Calculated properties

Crystal  Functional  Energy change from the start [eV]
Si: the Si(001) surface with 2 P and 2 H added, structure 543b41  Ours   (PBEsol)  -2.24
SiC: 4H-SiC with 1 C and 2 N added, structure 00af9e  Ours   (PBEsol)  -0.53
HfO2: polar orthorhombic HfO2 with 1 La and 1 Zr added, and 2 Hf and 1 O removed, in charge state −2, structure c15a30  Ours   (PBEsol)  -0.15
GaN: GaN with 1 C added and 2 N removed, in charge state −1, structure 6dc5cc  r²SCAN  -4.88
SiO2: α-quartz with 1 B, 1 Na and 1 H added, and 1 O removed, in charge state +2, structure c4ad20  Ours   (PBEsol)  -3.43